Calculated properties

formula  system  theory  remark  result
free-standing (110)-oriented film of polar orthorhombic HfO2 (Pmn21, 2 cation layers thick)  indices in the a, b, c = 3.4, 5.1, 3.8 Å setting, adsorbate-free  r2SCAN+rVV10  this method missed its lab check  (d_1,2 − d_bulk)/d_bulk for cation planes numbered from the surface (mean over both sides of the slab) -2.2 %
clean W(110) vs. a-Si3N4 bearing 4.3 NH2/nm² and 4.3 NH/nm²  initial uptake of tetraisopropoxohafnium after the inhibitor bis(dimethylamino)dimethylsilane (100 Pa; a layer with a one-molecule gap in each cell wherever it stays), p_precursor = 10 Pa  transition-state theory on optB88-vdW//r2SCAN+rVV10 (no better than guessing on published processes)  r2SCAN+rVV10 missed its lab check on sticking probabilities; first steps on ideal surfaces, not a film's selectivity; one patch of a glass that a learned potential made; the slab has a lower form; this approach missed its lab check on selectivity; uptake on W(110) may be too high  log10 of the uptake rate ratio of W(110) to Si3N4 at 150 °C 0.0; log10 of the uptake rate ratio of W(110) to Si3N4 at 250 °C 0.0; log10 of the uptake rate ratio of W(110) to Si3N4 at 350 °C 0.2
the gas-phase dissociative electron attachment e⁻ + Me2C=CH2 → CH3C(CH2)2⁻ + H  parent molecule: isobutene  ωB97M-V//ωB97X-D3(BJ)  not checked against measurements  minimum energy thermochemically required for the reaction at 0 K 3.26 eV
gaseous ReBr  name: rhenium monobromide  B2GP-PLYP-D3(BJ)//ωB97X-D3(BJ)  not checked against measurements  E(neutral) − E(anion) at the anion's equilibrium geometry 1.99 eV